First-principles data

| Compound | Symmetry | System | Method | Remark | Result |
|---|---|---|---|---|---|
| triclinic Ba2SnTe3 | P-1 | I substituting for Te (I_{Te}) (5-fold site), 1 of 18 replaced | N12 | doubtful: it includes the strain energy of another functional's geometry | substitution energy 0.39 eV |
| Sc4InBiN2 | P-6m2 | (11-20) surface, 8.2 Å film | DFT-r2SCAN | - | mean density of states in a window of roughly ±0.2 eV centred on E_F 0.617 states/eV per atom |
| h-TiAl2 | - | Sb substituting for Ti (Sb_{Ti}), 1 of 12 replaced | DFT-HSE06 | - | substitution energy 2.89 eV |
| tetragonal Mg6CuGaO8 | P4/mmm | neutral Cu-on-Mg antisite defect (Cu_{Mg}) (site 1 of 3), pure-element reservoirs, 32-atom supercell | MS-B86bl | doubtful: it includes the strain energy of another functional's geometry | formation enthalpy 4.14 eV |
| orthorhombic Ti2As(001) surface | Pnma | film thickness 16.3 Å | r2SCAN+SOC | doubtful: it includes the strain energy of another functional's geometry | γ_surf 1.85 J/m^2 |
| orthorhombic NiBiTe | Pmn2_1 | Al substituting for Ni (Al_{Ni}), 1 of 8 replaced | DFT-PBEsol | - | mean density of states in a window of roughly ±0.4 eV centred on E_F 0.479 states/eV per atom |
| monoclinic Ni2V2O7 | C2/m | - | DFT-HSE06 | - | maximum local spin moment 1.757 Bohr magnetons |
| tetragonal MgCd2HgSe4 | I-42m | - | DFT-PBEsol | - | C33 62.89 GPa; C44 21.82 GPa; VRH Poisson's ratio 0.366; polycrystalline longitudinal elastic wave velocity v_l 3.515 km/s; polycrystalline shear wave velocity 1.614 km/s; elastic-constant Debye temperature T_D 178.6 K |
| tetragonal Ta2Ru(001) surface | I4/mmm | film thickness 19.3 Å | r2SCAN+SOC | - | vacuum work function 4.29 eV |
| hexagonal Fe6BGe2 | P-62m | neutral Fe-on-Ge antisite defect (Fe_{Ge}), pure-element reservoirs, 27-atom supercell | DFT-r2SCAN | doubtful: it includes the strain energy of another functional's geometry | formation enthalpy 0.72 eV |
| Ag2Cu3 | I4/mmm | - | DFT (LDA) | doubtful: it includes the strain energy of another functional's geometry | ΔE_f 0.08 eV per atom |
| trigonal PdNiCuIn2 | P3m1 | - | r2SCAN+rVV10 | - | mean density of states in a window of roughly ±0.4 eV centred on E_F 0.458 states/eV per atom |